{"compound": "NiAs2O4", "space_group": "P42/mbc", "method": "Boltzmann equation in r2SCAN+U", "remark": "without scattering by spins", "κ_lat anisotropy ratio (max/min) at 300 K from BTE calculations using r2SCAN with a Hubbard U correction": 1.75, "lattice thermal conductivity along the least conductive direction at 300 K (BTE, r2SCAN+U) [W/m·K]": 5.34, "average lattice thermal conductivity at 300 K (r2SCAN+U) [W/m·K]": 6.68}